Calculated properties

We ran HSE06 on Gd3GaS6 (space group Cmc21) and found that its calculated band gap is 3.05 eV.
When NaCuInBr6 (space group C2, monoclinic) is calculated with r2SCAN+rVV10, the mean electron mass is 8.20 m_e.
We ran r²SCAN on Co2FeAl (space group P4/mmm) and found that its reflectance (450 nm) is 54 %, its reflectance (550 nm) is 58 %, its reflectance (633 nm) is 57 % and its reflectance (650 nm) is 57 %.
When La4RhTe3 (space group P2/c) is calculated with r2SCAN+rVV10, the magnetisation is 0.042 T and the spin polarisation at Fermi level is -39 %.
We ran r²SCAN on BaZnOSe (space group P3m1, trigonal) and found that its field gradient Vzz (Se) is -14.6 ×10²¹ V/m² and its field gradient's asymmetry (Se) is 0.00.
When Ni2(SeO3)F2 (space group Pnma, orthorhombic) is calculated with r2SCAN+U, the energy above hull is 0.0 meV/atom and the density is 5.03 g/cm³.
When TiPtAl (space group P-62m, hexagonal) is calculated with r²SCAN, the colour CIELAB (L*) is 80, the colour CIELAB (a*) is -1, the colour CIELAB (b*) is 1 and the colour CIELAB (C*) is 1.
When CaTiIrO6 (space group P-31c, trigonal) is calculated with r²SCAN, the cohesive energy with spin-orbit coupling is 5.56 eV/atom.
When Rb4La3PuSe8 (space group R-3m, rhombohedral) is calculated with r2SCAN+rVV10, the electrons per atom (filled shells, Rb 4p) is 6.0, the band centre from the valence band top (filled shells, Rb 4p) is -11.08 eV, the electrons per atom (filled shells, La 5d) is 1.7, the electrons per atom (filled shells, La 4f) is 0.2, the band centre from the valence band top (filled shells, La 4f) is -1.56 eV and the electrons per atom (filled shells, Pu 6d) is 2.0.
We ran r2SCAN+rVV10 shifted to the HSE06 gap on MgCl2·4H2O (space group Pbcn, orthorhombic) and found that its refractive index at 589 nm (along a) is 1.52, its refractive index at 589 nm (along b) is 1.58 and its refractive index at 589 nm (along c) is 1.58.
We ran r2SCAN+U+rVV10 on Cs2RbVBr6 (space group Fm-3m, cubic) and found that its highest NQR line (Br) is 68.1 MHz.
We ran r2SCAN+rVV10 on CaLaTeSe (space group R3m) and found that its nearest neighbours (Ca–Se) is 2.96 Å, its nearest neighbours (La–Se) is 3.07 Å and its nearest neighbours (Ca–Te) is 3.14 Å.
We ran r²SCAN on AuCr4Se8 (space group F-43m, cubic) and found that its net moment is 0.80 μB/atom.
When Hf2Zr3Ga3 (space group P63/mcm, hexagonal) is calculated with r²SCAN, the states at the Fermi level is 0.76 per eV per atom.
We ran HSE06 on MnHCO3 (space group P21/c) and found that its calculated least direct gap is 3.16 eV.
We ran r²SCAN on Y8RuAu2 (space group C2/m, monoclinic) and found that its plasma frequency is 1.82 eV, its rms Fermi velocity is 2.30 ×10⁵ m/s, its resistivity times mean free path is 35.7 ×10⁻¹⁶ Ω m², its lowest plasma frequency is 1.62 eV, its highest plasma frequency is 1.98 eV and its resistivity times mean free path along best axis is 30.1 ×10⁻¹⁶ Ω m².
When SnBiP2 (space group R-3m, rhombohedral) is calculated with r²SCAN, the field gradient Vzz (P) is 0.24 ×10²¹ V/m² and the field gradient's asymmetry (P) is 0.00.
We ran r²SCAN on AgSO4 (space group P-1, triclinic) and found that its distance to the next valence band of its spin is 0.01 eV.
We ran r2SCAN+rVV10 on Sr5Se4S (space group I4/mmm, tetragonal) and found that its gap slope with pressure is -44.3 meV/GPa, its calculated gap slope with log volume is 2.13 eV, its calculated least direct gap slope with log volume is 2.06 eV and its hydrostatic bulk modulus is 48.0 GPa.
When RbAlCrF6 (space group Imma, orthorhombic) is calculated with r2SCAN+U, the electrons per atom (filled shells, Rb 4p) is 6.0, the band centre from the valence band top (filled shells, Rb 4p) is -11.56 eV, the electrons per atom (filled shells, Al 3p) is 0.5, the band centre from the valence band top (filled shells, Al 3p) is -7.96 eV, the electrons per atom (filled shells, Cr 3d) is 4.3 and the band centre from the valence band top (filled shells, Cr 3d) is -1.76 eV.
When Ba8As5Te (space group I-4, tetragonal) is calculated with r2SCAN+rVV10, the mean Bader charge (Ba) is 1.28 e, the mean Bader charge (As) is -1.77 e and the mean Bader charge (Te) is -1.40 e.
We ran r2SCAN+U+rVV10 on NiAl2Br8 (space group C2/c) and found that its distance to the next valence band of its spin is 0.01 eV.
We ran r2SCAN+rVV10 on Ag2BiTe3 (space group Cmcm, orthorhombic) and found that its permittivity at 633 nm (ε1) is -0.37 and its permittivity at 633 nm (ε2) is 17.
We ran r²SCAN on Ti4Pd4Au (space group I4/mmm, tetragonal) and found that its electrons per atom (filled shells, Ti 3d) is 2.8, its band centre from the Fermi level (filled shells, Ti 3d) is -1.80 eV, its electrons per atom (filled shells, Pd 4d) is 9.3, its band centre from the Fermi level (filled shells, Pd 4d) is -3.67 eV, its electrons per atom (filled shells, Au 5d) is 9.6 and its band centre from the Fermi level (filled shells, Au 5d) is -5.51 eV.